{"formula": "amorphous InGaZnO₄", "case": "In atom (bonded to 6 O; 3.44 Å from the defect) at an O vacancy holding one H (charge -1; as H on metal; the missing O was bonded to 2 Ga and 1 Zn; nearest metals Ga at 1.6 Å, Zn at 1.6 Å, Ga at 1.9 Å, Zn at 3.6 Å and Ga at 3.8 Å)", "xc": "LAK on r2SCAN geometries", "remark": "such values missed their lab check, which had only other elements; a learned potential made the glass; metals trap two of the electrons, and in HSE06 such forms are almost never as stable as charge +1; includes a lasting rearrangement of the glass; the sign means little, as η is near 1", "nuclear quadrupole interaction constant C_Q(¹¹⁵In) [MHz]": -224}